First-principles data

Q: What does r²SCAN+D3(BJ) give for TiZrHfSeS5 (Cm, no. 8) (remark: doubtful: the cell and its end members may not have kept one structure)?
A: The energy of mixing from HfZrTiS6 and HfZrTiSe6 in the Cm structure is 1.865 meV/atom.